Calculated properties

Formula & Symmetry & System & Functional & Remark & Result \\
\hline
MoRu$_5$Co & P3m1 & - & WC & - & mean density of states in a window of roughly ±0.4 eV centred on E$_F$ 0.974 states/eV per atom; spin polarisation near the Fermi level -1.62 %; largest local magnetic moment (spin contribution) 1.136 μB \\
Zn$_7$Al & P$\bar{6}$m2 & Hg replacing Zn (site 3 of 3), 1 in 21 & DFT (LDA) & - & mean density of states in a window of roughly ±0.4 eV centred on E$_F$ 0.213 states/eV per atom \\
Zr$_6$N$_5$O & C2/m & - & DFT-r2SCAN & - & bulk elastic modulus 247 GPa \\
WPt$_5$Zn$_4$ & P4/mmm & (101) surface plane, 11.0 Å film & DFT-PBEsol & - & mean density of states in a window of roughly ±0.2 eV centred on E$_F$ 0.426 states/eV per atom \\
CuGaCr$_4$S$_8$ & F$\bar{4}$3m & neutral interstitial Cr, 28-atom cell & DFT-r2SCAN & not the ground state; doubtful: the moment doesn't fit the electron count, so bands are partly filled on this k-mesh & net spin magnetic moment per cell 28.6 μB; largest local magnetic moment (spin contribution) 3.570 μB \\
YSc$_2$Ni$_3$ & - & (110)-oriented slab, about 9 Å thick, with Hf for the outermost Sc & HISS & - & mean density of states in a window of roughly ±0.2 eV centred on E$_F$ 0.544 states/eV per atom \\
La$_2$AuCu$_4$Si$_3$ & C222 & Ga replacing Si (5-fold site), 1 in 9 & DFT-PBEsol & - & substitutional energy 0.44 eV \\
SrMnF$_6$ & R$\bar{3}$m & - & DFT-r2SCAN & - & ΔH$_f$ -3.34 eV/atom \\
Tl2HgSiSe4 & I-42m & neutral H interstitial, 32-atom cell, from the pure elements & DFT-PBEsol & - & E$_f$ 1.01 eV \\
CdHg$_2$SeTe$_2$ & Imm2 & (100) surface plane, 9.0 Å film & DFT-HSE06 & doubtful: it includes the strain energy of another functional's geometry & surface energy σ 0.17 J/m² \\
Ba$_2$Te$_2$SeS$_3$ & Amm2 & - & DFT-PBEsol & - & cell volume per atom 28.1 Å^3/atom \\
YGe & I4$_1$/amd & (001) surface plane, 16.0 Å film & DFT (LDA) & - & mean density of states in a window of roughly ±0.2 eV centred on E$_F$ 0.707 states/eV per atom \\
Co2Al5 & P63/mmc & In substituting for Al (next to 10 Al and 3 Co), 1 in 20 & OFR2 & doubtful: it includes the strain energy of another functional's geometry & substitutional energy 0.91 eV \\
YPd$_3$Au$_4$ & Immm & - & PET-OMat-S (machine-learned potential) & - & ΔH$_f$ -0.49 eV/atom \\
Sr2CaPd3Sb4 & C222 & Li substituting for Pd (8-fold site), 1 in 9 & r²SCAN+rVV10 & - & mean density of states in a window of roughly ±0.4 eV centred on E$_F$ 0.401 states/eV per atom \\
Sc$_2$PdAg & P4/mmm & - & DFT-PBEsol & - & mean density of states in a window of roughly ±0.4 eV centred on E$_F$ 0.841 states/eV per atom \\
TiWNiCu & P4mm & - & SOGGA & - & largest local magnetic moment (spin contribution) 0.000 μB \\
VOs & Pm$\bar{3}$m & - & DFT-r2SCAN & doubtful: a missing or small moment may come from starting with too little spin, or none & mean density of states in a window of roughly ±0.4 eV centred on E$_F$ 1.191 states/eV per atom \\
Ca$_2$Ag$_2$Te$_2$ICl & C2/m & - & rev-vdW-DF2 & - & cell volume per atom 30.0 Å^3/atom \\
Sc3Ti2TaN6 & C2/m & neutral Sc-on-Ti antisite, 36-atom cell & DFT-HSE06 & - & mean density of states in a window of roughly ±0.4 eV centred on E$_F$ 0.236 states/eV per atom \\
Hf$_6$CN$_5$ & C2/m & - & DFT-PBEsol & - & shortest interatomic distance 2.228 Å \\
ilmenite MgTiO$_3$ & - & Hf replacing Ti, 12.5% Hf & DFT-HSE06 & - & lattice parameter a 5.077 Å; length of lattice vector c 13.91 Å; average bond length at the dopant site (6 nearest neighbors) 2.074 Å; relative change in mean atomic volume 1.657 % \\
Ag$_2$Cu & P4/nmm & Pb replacing Ag (13-fold site), 1 in 16 & DFT-PBEsol & - & substitutional energy 0.47 eV \\
NaCuC2 & P4/mmm & (110) surface, 13.1 Å film & r²SCAN+rVV10 & doubtful: it includes the strain energy of another functional's geometry & surface energy σ 0.31 J/m² \\